Formula; Symmetry; Case; measured; Method; Remark; Result
HgCd2S2Se; P3m1, No. 156; -; -; PBEsol; -; atomic volume 26.0 Å^3/atom
ordered MoS0.75Se0.5Te0.75; P3m1, No. 156; molybdenum-site iron (site 2 of 4), 1/12 substitution; -; LDA; doubtful: it includes the strain energy of another functional's geometry; substitutional energy 1.82 eV
Hf3SSe5; P3m1; -; -; r2SCAN+D3(BJ); -; "a-axis lattice constant 3.736 Å; unit-cell edge length c 18.45 Å"
BiSbSe3; R3m, No. 160; -; -; PET-OMAD-S+D3(BJ) (machine-learned potential); -; E_form -0.32 eV/atom
diplatinum silicide(100) surface; I4/mmm, No. 139; film thickness 9.9 Å; -; PBE; -; N(E) within ~0.2 eV of EF 0.445 states/eV per atom
FeCu3Co4Mn4Ni4; I4mm, No. 107; -; -; PBEsol; doubtful: it includes the strain energy of another functional's geometry; energy relative to the composition-weighted average of FeCoMnNi and CuCoMnNi in their P4mm forms 3.005 meV/atom
In3GaSe2S2; P3m1; neutral S vacancy (site 1 of 2), 32-atom cell, from the pure elements; -; SevenNet-0+D3(BJ) (machine-learned potential); -; E_form 2.12 eV
brookite (titania); -; (010) surface, film thickness 13.8 Å; bulk TiO2 (brookite, Pbca): band gap = 3.2 eV (approximate); HSE06; -; calculated E_gap 3.79 eV
In5AlN6; P3m1, No. 156; neutral nitrogen vacancy defect (site 5 of 6), pure-element reservoirs, 36-atom supercell; -; PET-OMat-S (machine-learned potential); -; E_form 1.00 eV
ordered W0.75Mo0.25Si2; Cmmm, No. 65; -; -; MACE-MPA-0 (machine-learned potential); -; atomic volume 13.5 Å^3/atom
HfNbO4; P-4m2, No. 115; neutral interstitial lithium, simulation box of 24 atoms; -; PBE; -; maximum host-atom displacement 0.240 Å
Sr3GaN3(0001) surface; P63/m, No. 176; film thickness 13.4 Å; -; PBEsol; -; "average nearest-neighbour interatomic distance 2.183 Å; slab thickness between the outermost nuclei 10.89 Å; shortest interatomic distance 1.905 Å"